Calculated properties

When InPd2Ge in No. 11 is calculated with r2SCAN meta-GGA, the electrons per atom (filled shells, Pd 4d) is 9.3, the band centre from the Fermi level (filled shells, Pd 4d) is -3.68 eV, the electrons per atom (filled shells, In 5s) is 1.2, the band centre from the Fermi level (filled shells, In 5s) is -5.51 eV, the electrons per atom (filled shells, In 5p) is 1.8 and the band centre from the Fermi level (filled shells, In 5p) is -3.19 eV. We ran r2SCAN meta-GGA on WCa2SrN4 in No. 61 and found that its field gradient Vzz (Sr) is -5.77 ×10²¹ V/m², its field gradient's asymmetry (Sr) is 0.63, its quadrupole coupling size (Sr) is 42.5 MHz, its highest NQR line (Sr) is 6.85 MHz, its field gradient Vzz (W) is -5.11 ×10²¹ V/m² and its field gradient's asymmetry (W) is 0.99. When the 119Sn Mössbauer parameters of Sn4In3Mg in No. 123 is calculated with r2SCAN meta-GGA, the mean isomer shift against CaSnO3 or SnO2 is 2.79 mm/s. When Co2K3Br8 in No. 166 is calculated with r2SCAN+U+rVV10, the nearest neighbours (Co–Br) is 2.36 Å and the nearest neighbours (K–Br) is 3.13 Å. We ran r2SCAN meta-GGA on Rb2CuCl4·2H2O in No. 136 and found that its nearest neighbours (O–H) is 0.98 Å, its nearest neighbours (Cu–O) is 1.96 Å, its nearest neighbours (H–Cl) is 2.13 Å, its nearest neighbours (Cu–Cl) is 2.26 Å and its nearest neighbours (Rb–Cl) is 3.38 Å. When MoV2Nb8 in No. 12 is calculated with r2SCAN meta-GGA, the plasma frequency is 3.57 eV, the rms Fermi velocity is 2.82 ×10⁵ m/s, the resistivity times mean free path is 12.1 ×10⁻¹⁶ Ω m², the lowest plasma frequency is 3.23 eV, the highest plasma frequency is 4.00 eV and the resistivity times mean free path along best axis is 9.93 ×10⁻¹⁶ Ω m². When Pu2YF8 in No. 12 is calculated with r2SCAN+U, the plasma frequency is 0.54 eV, the rms Fermi velocity is 0.54 ×10⁵ m/s, the resistivity times mean free path is 94.2 ×10⁻¹⁶ Ω m², the lowest plasma frequency is 0.04 eV, the highest plasma frequency is 0.92 eV and the resistivity times mean free path along best axis is 32.5 ×10⁻¹⁶ Ω m². We ran r2SCAN meta-GGA on Ca5La in P4/mmm and found that its states at the Fermi level per eV per atom of its element (Ca 3d) is 0.66, its states at the Fermi level per eV per atom of its element (La 5d) is 1.27 and its states at the Fermi level per eV per atom of its element (La 4f) is 0.12. When CuAgCs2F6 in No. 139 is calculated with r2SCAN meta-GGA, the electron mass (in the ab plane) is 1.1 m_e and the electron mass (along c) is 8.4 m_e. We ran r2SCAN meta-GGA on NiLa3Si2 in No. 62 and found that its volume is 25.7 Å³ per atom. When AgTl2ICl6 in No. 12 is calculated with r2SCAN+rVV10, the volume is 30.8 Å³ per atom. We ran r2SCAN+rVV10 on Ra2NBr in No. 166 and found that its nearest neighbours (Ra–N) is 2.87 Å and its nearest neighbours (Ra–Br) is 3.54 Å. When Sn3Tb5Li in No. 193 is calculated with r2SCAN meta-GGA (remark: 4f levels left out), the states at Fermi level with spin-orbit coupling is 0.59 per eV per atom. We ran r2SCAN meta-GGA on CuPtSr6 in No. 163 and found that its states at Fermi level with spin-orbit coupling is 0.56 per eV per atom. We ran r2SCAN+rVV10 on C8H10Br2Cl4N6O2Pd in No. 2 and found that its mean Bader basin volume (Cl) is 29.6 Å³. We ran r2SCAN meta-GGA on Ca8RhIn2 in C2/m and found that its volume is 31.3 Å³ per atom. We ran r2SCAN meta-GGA on double perovskite WCdSr2O6 in No. 14 and found that its energy above hull is 0.0 meV/atom, its cohesive energy is 5.60 eV/atom, its density is 6.90 g/cm³ and its formation energy with spin-orbit coupling is -2.628 eV/atom. When Sr3BCNCl2 in No. 62 is calculated with r2SCAN meta-GGA, the electrons per atom (filled shells, B 2p) is 2.1, the band centre from the valence band top (filled shells, B 2p) is -4.05 eV, the electrons per atom (filled shells, C 2p) is 4.0, the band centre from the valence band top (filled shells, C 2p) is -1.09 eV, the electrons per atom (filled shells, N 2p) is 4.5 and the band centre from the valence band top (filled shells, N 2p) is -2.78 eV. When Rh2NbZr6 in No. 12 is calculated with r2SCAN meta-GGA, the permittivity at 633 nm (ε1) is -4.5 and the permittivity at 633 nm (ε2) is 25. We ran r2SCAN meta-GGA on Pu2ZnCa3N6 in No. 12 and found that its volume is 14.4 Å³ per atom. We ran r2SCAN meta-GGA on HfFe4Si2 in Pnnm and found that its volume is 13.0 Å³ per atom. When CuTi2S4 in R-3m is calculated with r2SCAN + SOC, the magnetic anisotropy constant is 0.020 MJ/m³, the magnetic anisotropy energy is 0.0088 meV per magnetic atom and the spin magnetisation is 0.09 T. When Na2PbPaCl8 in P2/m is calculated with r2SCAN+rVV10, the site moments (Pa) is 0.93 μB. We ran r2SCAN meta-GGA on In5Cu2Sr in No. 71 and found that its nearest neighbours (Cu–In) is 2.61 Å and its nearest neighbours (Sr–Cu) is 3.52 Å. When Hf3CaRb2O8 in No. 160 is calculated with r2SCAN meta-GGA, the electron effective mass is 0.58 electron masses. We ran r2SCAN+rVV10 on K3NpSb2Se6 in C2/m and found that its electron mass (along a) is 0.47 m_e, its electron mass (along b) is 0.48 m_e and its electron mass (normal to the ab plane) is 11 m_e. We ran r2SCAN meta-GGA on CuPt2Rh in No. 65 and found that its interband ε2 (3 eV) is 11 and its interband ε2 (5 eV) is 4.9. When Rb2BaInAs2 in Pmc21 is calculated with r2SCAN+rVV10, the mean Bader basin volume (Rb) is 30.1 Å³, the mean Bader basin volume (Ba) is 29.2 Å³, the mean Bader basin volume (In) is 30.1 Å³ and the mean Bader basin volume (As) is 41.8 Å³. When Pt6NiCr2 in No. 69 is calculated with r2SCAN meta-GGA, the quadrupole coupling size (Ni) is 20.7 MHz and the highest NQR line (Ni) is 11.0 MHz. When Sr2NCl in No. 166 is calculated with r2SCAN meta-GGA, the mean Bader basin volume (Sr) is 18.9 Å³, the mean Bader basin volume (N) is 22.6 Å³ and the mean Bader basin volume (Cl) is 31.6 Å³. We ran r2SCAN+rVV10 on ZnC8O4F4·4H2O in P-1 and found that its bulk modulus is 30 GPa. We ran r2SCAN meta-GGA on Sn4Cu3PdBa2 in No. 115 and found that its electrons per atom (filled shells, Sn 5s) is 1.6, its band centre from the Fermi level (filled shells, Sn 5s) is -7.22 eV, its electrons per atom (filled shells, Sn 5p) is 3.2 and its band centre from the Fermi level (filled shells, Sn 5p) is -2.43 eV.